[DFT (PBE)] AlCo in P-6m2, (11-20) surface, 8.1 Å film: density of states within about 0.2 eV of the Fermi level = 0.815 states/eV per atom, spin polarisation near the Fermi level = -34.50 %, largest spin moment on one atom = 1.162 μB
[DFT (PBE)] NaCl-type sodium hydride: longitudinal speed of sound in a polycrystal = 5.915 km/s, transverse speed of sound in a polycrystal = 3.713 km/s, elastic Debye temperature = 505.0 K
[PBE0@PBE] zinc-blende gallium mononitride(110) surface in F-43m, 8.0 Å slab: electron affinity = 3.6 eV [measured: GaN (P63mc): electron affinity = 4.11 eV]
[DFT (r2SCAN)] rhombohedral Sb in R-3m: density of states within about 0.4 eV of the Fermi level = 0.169 states/eV per atom
[PBE+D3(BJ)] antimony sulfide bromide in Pnma, P_S defect, 1 of 8 replaced: lattice constant a = 8.240 Å, lattice constant b = 3.914 Å, lattice constant c = 9.660 Å, mean distance from the doped site to its 3 nearest neighbours = 2.623 Å, change in volume per atom = -0.350 %
[DFT (PBEsol)] MgSnO2(010) surface in P2_1/m, 3.5 Å slab: surface energy = 0.8 J/m2
[DFT (PBE)] WSTe in P-3m1, sheet, 3 layers (remark: doubtful): electron affinity = 4.6 eV
[DFT (PBEsol)] TiWAl4 in Amm2, (010) surface, 3.8 Å film: work function = 4.4 eV